TiAu4Al [Cmmm] by MACE-MPA-0 (machine-learned potential) => bulk modulus 162 GPa
In4BAs5 [R3m] by DFT (PBEsol) => bulk modulus 61 GPa
ScCdPt4 [F-43m] by HSE06 hybrid DFT => bulk modulus 190 GPa
Cu2ZnSnSe2S2 [Pmn21] by PET-MAD-S 1.6+D3(BJ) (machine-learned potential) => bulk modulus 69 GPa
WZrS2Se2 [P3m1] by rVV10 => bulk modulus 47 GPa
LiInCu4 [F-43m] by HSE06 hybrid DFT => bulk modulus 85 GPa
GaAlPBi [P-4m2] by DFT (PBEsol) => bulk modulus 58 GPa
rhombohedral bismuth [R-3m] by PET-OMAD-S (machine-learned potential) => bulk modulus 34 GPa [experiment: bulk modulus = 31.5 GPa (300 K)]
Au3NbSe2STe [Cm] by PET-OMat-S+D3(BJ) (machine-learned potential) => bulk modulus 31 GPa
SrMg2F6 [P-31m] by PET-MAD-S 1.6+D3(BJ) (machine-learned potential) => bulk modulus 78 GPa
KRhTe2 [P-3m1] by PET-MAD-S 1.6 (machine-learned potential) => bulk modulus 44 GPa
LiInSeTe [R3m] by PET-OMat-S (machine-learned potential) => bulk modulus 20 GPa
Mg2NiZn [Fm-3m] by DFT (PBEsol) => bulk modulus 77 GPa
Ag3ScIn2Se6 [C2/m] by PET-OMat-S (machine-learned potential) => bulk modulus 43 GPa
TiIrAl3 [P3m1] by HSE06 hybrid DFT => bulk modulus 142 GPa
CaBeSbH [P3m1] by DFT (PBEsol) => bulk modulus 57 GPa
InAl5As3Sb3 [P3m1] by DFT (PBEsol) => bulk modulus 59 GPa
MgZrAuAg [F-43m] by EAM (force field) => bulk modulus 116 GPa
MoRu2Co [P4/mmm] by PET-OMat-S (machine-learned potential) => bulk modulus 262 GPa
Na4H2O2BrCl [Pm] by DFT (PBEsol) => bulk modulus 27 GPa
CsK2Br3 [P-3m1] by SevenNet-l3i5 (machine-learned potential) => bulk modulus 12 GPa
Sr4Ag2N [I4/mmm] by DFT (PBEsol) => bulk modulus 34 GPa
CsBiS2 [R3m] by DFT (PBEsol) => bulk modulus 40 GPa
Ca2Sn2SiP [P4mm] by PET-MAD-S 1.6 (machine-learned potential) => bulk modulus 41 GPa